Calculated properties

rev-vdW-DF2 predicts that a (11-20) slab of Hf6CN2 in P-31m (8.3 Å slab) (remark: doubtful) has an electronic DOS in a window of about ±0.2 eV centered on the Fermi energy of 1.054 states/eV per atom. GGA-PBEsol predicts that a (100) slab of TiNbAu in P4/nmm (8.3 Å slab) has an electronic DOS in a window of about ±0.2 eV centered on the Fermi energy of 0.960 states/eV per atom. r²SCAN gives a (10-11) slab of Hf3N2 in R-3c (9.1 Å slab) an electronic DOS in a window of about ±0.2 eV centered on the Fermi energy of 0.493 states/eV per atom. r2SCAN+SOC predicts that TaReSi in P-62m has an electronic DOS in a window of about ±0.2 eV centered on the Fermi energy of 0.602 states/eV per atom.